Simulation summary

Q: What does r2SCAN+rVV10 give for CrMn2TlO6 [Cmcm, #63]?
A: The ΔHf is -1.99 eV atom⁻¹.

Task: estimate the DFT (PBE) result for high tridymite (SiO2).
Answer: ΔHf -2.77 eV atom⁻¹
Experimentally, SiO2 (phase not stated) has a formation enthalpy of -910.7 kJ/mol (298 K).

Task: estimate the HSEsol result for BeNaSb [P6_3/mmc, #194].
Answer: ΔHf -0.26 eV atom⁻¹

Task: estimate the r2SCAN meta-GGA result for CdSO3 [Pnma, #62].
Answer: ΔHf -1.35 eV atom⁻¹

Q: What does r2SCAN meta-GGA give for AlSbO4 [P2/c, #13]?
A: The ΔHf is -2.30 eV atom⁻¹.

Task: estimate the r2SCAN meta-GGA result for Be2Re2Si [I4/mmm, #139].
Answer: ΔHf 0.20 eV atom⁻¹

Task: estimate the r2SCAN meta-GGA result for FeO2H [P2_13, #198].
Answer: ΔHf -1.33 eV atom⁻¹
When FeO2H (α, goethite, Pnma) is measured, the formation enthalpy is -133.6 kcal/mol.

Q: What does r2SCAN+U give for MnBa4O5 [Cmcm, #63]?
A: The ΔHf is -2.68 eV atom⁻¹.

Task: estimate the r2SCAN meta-GGA result for In3Tm [Pm-3m, #221].
Answer: ΔHf -0.48 eV atom⁻¹

Q: What does r2SCAN+D4 give for AgI [F-43m, #216]?
A: The ΔHf is -0.28 eV atom⁻¹.
Experimentally, AgI (F-43m) has a formation enthalpy of -14.91 kcal/mol, or -0.3233 eV/atom (zinc blende (γ)).

Task: estimate the r2SCAN meta-GGA result for YbSbO4 [P2/c, #13].
Answer: ΔHf -2.41 eV atom⁻¹

Task: estimate the r2SCAN meta-GGA result for TiRh [Cmmm].
Answer: ΔHf -0.82 eV atom⁻¹
Experiment gives TiRh (phase not stated) a formation enthalpy of -143 kJ/mol (calorimetry at 1400 K, high-temperature mixing calorimetry).

Task: estimate the DFT (PBE) result for Sb2O3 [P-3m1, #164].
Answer: ΔHf -0.94 eV atom⁻¹
Experimentally, Sb2O3 (phase not stated) has a formation enthalpy of -164.9 kcal/mol (298 K).

Task: estimate the r2SCAN meta-GGA result for Pt2Sc [I4/mmm, #139].
Answer: ΔHf -0.96 eV atom⁻¹

Q: What does r2SCAN meta-GGA give for MnSiF6 [R-3, #148]?
A: The ΔHf is -3.25 eV atom⁻¹.

Task: estimate the r2SCAN meta-GGA result for NiUS3 [Pnma].
Answer: ΔHf -1.26 eV atom⁻¹